monoclinic VTaO4 in P2_1/c, (010) surface, t_film = 7.0 Å by GAM → valence band maximum below the vacuum level 5.32 eV
FeCoGaSi in F-43m, (110) surface, 5.9 Å film by PBEsol → average nearest-neighbor distance ⟨d_NN⟩ 2.376 Å, z_max − z_min of the slab's atomic positions 4.629 Å, minimum distance between any two atoms 2.339 Å
trigonal Hf3Zr3ZnBi2 in P31m, Sn replacing Bi, 1-in-12 replacement by BEEF-vdW → N(E) within ~0.4 eV of E_F 0.649 states/eV per atom
orthorhombic Zr4Pt2Pd2Al3Ga in Imm2 by PET-OMAD-S (machine-learned potential) → cell volume per atom 16.8 Å3/atom
HfSnGe2O8 in Imm2 by SG4 → hole effective mass (harmonic mean over directions) 1.565 m0
trigonal Hf2TiSe3Te3 in P3m1, I replacing Te (site 1 of 3), 1-in-12 replacement by HSE06+D3(BJ) → N(E) within ~0.4 eV of E_F 0.238 states/eV per atom
Al3InN4 in Pm-3m by r2SCAN → cell volume per atom 9.6 Å3/atom
tetragonal V2Co2Zn in P4/mbm, (100) surface, t_film = 10.1 Å by MACE-MPA-0 (machine-learned potential) → surface energy per unit area 2.14 J/m2